Q: What does PBE0+D3(BJ)-ATM give for a (11-20)-oriented trigonal ordered ZnSe0.5S0.5 surface (space group No. 156) (7.8 Å film)?
A: The calculated band gap is 4.1 eV.

Task: estimate the LDA result for an isolated sheet of monoclinic ScSbSTe2 (space group No. 8) (2 layers) (remark: doubtful).
Answer: work function 5.0 eV

Q: What does MACE-MPA-0+D3(BJ) (machine-learned potential) give for Al5InAs2P4 (space group P1)?
A: The volume is 22 Å³ per atom.

Task: estimate the AM05 result for the Cd_Ga defect in luzonite-type In0.25Ga0.75As (1 in 12) (remark: doubtful: it includes the strain energy of another functional's geometry).
Answer: substitution energy 1.0 eV

Task: estimate the PBEsol result for trigonal InGaAlP3 (space group No. 156).
Answer: hole mass (harmonic mean over directions) 0.236 m_e, shear modulus (Hill average) 42.07 GPa, Young's modulus (Hill average) 107.0 GPa, elastic constant C11 140.1 GPa and elastic constant C12 48.77 GPa

Task: estimate the r2SCAN result for a sheet of TiSSe (space group P3m1) (1 layer).
Answer: work function 5.5 eV

Q: What does r2SCAN give for the C_i× defect in face-centered cubic cobalt metal (27-atom cell, from the pure elements)?
A: The formation energy is 1.7 eV.

Q: What does PBEsol give for a neutral O vacancy in MnO (space group R-3m) (28-atom cell)?
A: The mean outward shift of the defect site's first shell of neighbours is -0.112 Å and the largest shift of a host atom is 0.114 Å.

Task: estimate the MACE-MPA-0 (machine-learned potential) result for trigonal iron thiogallate (remark: doubtful: it includes the strain energy of another functional's geometry).
Answer: formation energy -0.5 eV per atom

Q: What does RPBE give for Sr2RuSnO6 (space group I4/m) (remark: doubtful: it includes the strain energy of another functional's geometry)?
A: The formation energy is -1.8 eV per atom.

Task: estimate the PBEsol result for a (11-20)-oriented rhombohedral AlInO3 surface (space group No. 161) (10.3 Å film).
Answer: calculated band gap 1.8 eV

Q: What does PBEsol give for the (010) surface of 2-MnP4 (space group P-1) (5.4 Å film) (remark: doubtful)?
A: The surface energy is 1.1 J/m².

Task: estimate the PBE result for As substituting for Se (next to 3 Zn) in a sheet of ZnBi2Se4 (25% As) (remark: doubtful).
Answer: net spin moment of the cell 0.184 μB and largest spin moment on one atom 0.035 μB

Task: estimate the PBE result for a (11-20)-oriented rhombohedral ordered Hg0.5Zn0.5Se0.5Te0.5 surface (space group No. 160) (6.6 Å film).
Answer: electron affinity 4.2 eV

Q: What does LDA give for cubic TeS3 (space group No. 229)?
A: The density of states within about 0.4 eV of the Fermi level is 0.576 states/eV per atom.

Q: What does PBE give for a neutral Sr vacancy in LiSrTiH6 (space group F-43m) (36-atom cell)?
A: The calculated widest gap near the Fermi level is 1.545 eV and the calculated gap between filled and empty levels is 0.000 eV.

Q: What does PBEsol give for the Ta_Zr defect in trigonal HfZr2N3 (space group No. 164) (25% Ta)?
A: The lattice constant a is 3.183 Å, the lattice constant c is 7.802 Å, the mean distance from the doped site to its 6 nearest neighbours is 2.207 Å and the change in volume per atom is -2.067 %.

Q: What does PET-OMAD-S (machine-learned potential) give for the (100) surface of HfSiO4 (space group P-421m) (4.5 Å film)?
A: The surface energy is 0.4 J/m².

Task: estimate the PBEsol result for a (100)-oriented orthorhombic Hf3SiO8 surface (space group No. 65) (9.9 Å film).
Answer: ionization potential 6.4 eV

Task: estimate the rev-vdW-DF2 result for W2S3Se (space group Pm).
Answer: hole mass (harmonic mean over directions) 0.747 m_e

Q: What does r2SCAN give for the Sn_Ga defect in a sheet of GaTeCl (1 in 12)?
A: The ionization potential is 5.7 eV.

Q: What does LDA give for the V_Ta× defect (site 2 of 3) in trigonal TaSiC2 (space group No. 156) (36-atom cell)?
A: The density of states within about 0.4 eV of the Fermi level is 0.316 states/eV per atom.

Task: estimate the r2SCAN result for the Li_Ca defect in orthorhombic Ca2NiH4 (space group No. 65) (1 in 8).
Answer: density of states within about 0.4 eV of the Fermi level 0.266 states/eV per atom

Q: What does PET-OMat-S+D3(BJ) (machine-learned potential) give for rhombohedral PbSiAs2 (space group No. 160)?
A: The volume is 29 Å³ per atom.

Task: estimate the PBE result for a (11-20)-oriented rhombohedral ZrSiC2 surface (space group No. 160) (8.2 Å film) (remark: doubtful: it includes the strain energy of another functional's geometry).
Answer: surface energy 1.4 J/m²

Task: estimate the r2SCAN result for a (100)-oriented tetragonal MgHg2Te3 surface (space group No. 119) (9.2 Å film).
Answer: electron affinity 4.1 eV

Q: What does PBEsol give for the V_Ge× defect (site 4 of 7) in trigonal ordered Si0.125Ge0.875 (space group No. 156) (32-atom cell)?
A: The mean outward shift of the defect site's first shell of neighbours is -0.290 Å and the largest shift of a host atom is 0.354 Å.

Q: What does MACE-MPA-0 (machine-learned potential) give for monoclinic HfGeSi4N8 (space group No. 6)?
A: The volume is 12 Å³ per atom.

Q: What does PBE give for monoclinic CoNiBr4 (space group No. 12)?
A: The largest spin moment on one atom is 2.454 μB.

Q: What does LDA give for substitutional vanadium on the Cd site in trigonal ordered Cd0.5Hg0.5S0.5Te0.5 (space group No. 156) (under +0.8% of biaxial strain in the (0001) plane (on the ordered crystal's own axes), 11.1% V) (remark: doubtful: the moment doesn't fit the electron count, so bands are partly filled on this k-mesh)?
A: The net spin moment of the cell is 2.25 μB and the largest spin moment on one atom is 2.265 μB.

Task: estimate the PBE+D3(BJ) result for Br substituting for Se (site 2 of 2) in Ga2SeS (space group P3m1) (1 in 8) (remark: doubtful: the moment doesn't fit the electron count, so bands are partly filled on this k-mesh).
Answer: net spin moment of the cell 0.604 μB and largest spin moment on one atom 0.033 μB

Q: What does HSE06 give for a (110)-oriented beta-mercury(II) sulfide surface (4.2 Å film)?
A: The ionization potential is 6.1 eV.
In experiments on HgS (phase not stated), the ionisation energy is 5.9 eV (photoelectric threshold).